First-principles data

Within DFT-PBEsol, Mg<sub>5</sub>TeSe<sub>4</sub> (space group Immm, No. 71) (+2% biaxial strain in the (100) plane) is found to have an electron effective mass m* of 0.28 m_e.
Within vdW-DF2, Nb<sub>2</sub>Ir<sub>2</sub>GaBi (space group I-42d, No. 122) (remark: doubtful) is found to have an electron effective mass m* of 0.28 m_e.
MgPb<sub>3</sub>SnSe<sub>5</sub> (space group R3m, No. 160) was studied in DFT-r2SCAN, where its electron effective mass m* equals 0.24 m_e.
Li<sub>2</sub>CrBr<sub>4</sub> (space group C2/m, No. 12) (+1.6% biaxial strain in the (010) plane) was studied in DFT-PBEsol, where its electron effective mass m* equals 1.18 m_e.
Within mTASK, C<sub>14</sub>H<sub>4</sub>S<sub>12</sub> (space group P-1, No. 2) (-3% biaxial strain in the (001) plane) is found to have an electron effective mass m* of 2.45 m_e.
Ga<sub>2</sub>Al<sub>4</sub>P<sub>5</sub>As (space group Cm, No. 8) (+2% biaxial strain in the (001) plane) was studied in DFT-r2SCAN, where its electron effective mass m* equals 0.37 m_e.
C<sub>14</sub>H<sub>8</sub>S<sub>2</sub> (space group P2<sub>1</sub>/c, No. 14) (at 4 GPa) was studied in rVV10, where its electron effective mass m* equals 1.47 m_e.
Within r2SCAN+rVV10, AgNiRhCl<sub>6</sub> (space group P-31m, No. 162) is found to have an electron effective mass m* of 3.80 m_e.